Calculated properties

HfZrO4 (space group Pc)
functional: r2SCAN
mean separation ⟨d⟩ between hafnium and its 7 closest neighbors: 2.148 Å
mean separation ⟨d⟩ between zirconium and its 7 closest neighbors: 2.160 Å